Computed values

HfTi7N8 (space group Fm-3m), dilute Ni solute | r2SCAN (remark: it replaces Hf; with a chemical potential of -2.08 eV for the replaced atom) | E_sol relative to the pure solute element: 1.82 eV
Mn-Ga compound MnGa4 (space group No. 229), Sn at infinite dilution | r2SCAN (remark: it replaces Ga; with a chemical potential of -0.08 eV for the replaced atom) | E_sol relative to the pure solute element: 0.59 eV
zirconium tantalum ruthenium silicide Zr2TaRu5Si2 (space group No. 127), As at infinite dilution | r2SCAN (remark: it replaces Si; with a chemical potential of -1.73 eV for the replaced atom) | E_sol relative to the pure solute element: -0.47 eV
lanthanum zinc germanide La2Zn6Ge3 (space group No. 189), Ir at infinite dilution | r2SCAN (remark: it replaces Zn; with a chemical potential of -0.16 eV for the replaced atom) | E_sol relative to the pure solute element: -0.63 eV
Co-Sn compound CoSn3 (space group No. 64), Ni at infinite dilution | r2SCAN (remark: it replaces Co; with a chemical potential of 0.0 eV for the replaced atom) | E_sol relative to the pure solute element: -0.41 eV
Al (space group No. 225), Ta at infinite dilution | r2SCAN (remark: it replaces Al) | E_sol relative to the pure solute element: -0.75 eV | dissolution enthalpy under solute-saturated conditions: 0.73 eV | volume change of the host lattice: 1.6 Å³ per solute atom | binding energy Eb of the most strongly bound adjacent solute–vacancy pair: -0.33 eV
Sr-Rh-Ga compound SrRh2Ga2 (space group No. 70), Cr at infinite dilution | r2SCAN (remark: it replaces Ga; with a chemical potential of -1.39 eV for the replaced atom) | E_sol relative to the pure solute element: 1.18 eV
C40 Si2Ta (space group No. 180), Ca at infinite dilution | r2SCAN (remark: it replaces Ta; with a chemical potential of -1.38 eV for the replaced atom) | E_sol relative to the pure solute element: 1.67 eV